| Formula | Symmetry | Case | Functional | q_Bader(Li) [e] | Li site moment, m(Li) [μB] | Relaxation volume [Å^3] | Nearest Li–Ni separation [Å] |
|---|---|---|---|---|---|---|---|
| Ni3Si | Pm-3m | Li on Si's site | DFT-r2SCAN | 0.83 | 0.01 | 0.7 | 2.48 |